perovskite CsCdF₃; G0W0 with the Bethe-Salpeter equation (from r²SCAN) (remark: estimated for the indirect exciton, with the direct one at 7.64 eV); calculated optical gap by G0W0 and the Bethe-Salpeter equation 6.17 eV
Th₅InAs₄ [R3̄m, no. 166], (101̄10) slab; r2SCAN; adsorption energy of whole H2 in r2SCAN -0.17 eV
Sr₂YS₃ [C2/m, no. 12]; r²SCAN+rVV10; bulk modulus 69 GPa
LaAg₂Cd₈Tl [I4₁/amd, no. 141], (100) slab, slab: large; RPBE (remark: relaxed again to a volume 9% larger than its try's); adsorption energy of COOH by RPBE -0.08 eV
half-Heusler HfIrBi [F-43m], (331) surface; r2SCAN; surface energy 1.65 J/m²
Li₂Te₂O₅ [Pbcn, no. 60], (210) slab; r2SCAN; surface energy 0.25 J/m²
tetragonal BiOI [P4/nmm, no. 129]; r²SCAN+rVV10; shear modulus 22 GPa; Young's modulus 56 GPa
irarsite (IrAsS) [P2₁3, no. 198]; HSE06; volume 16.1 Å³ per atom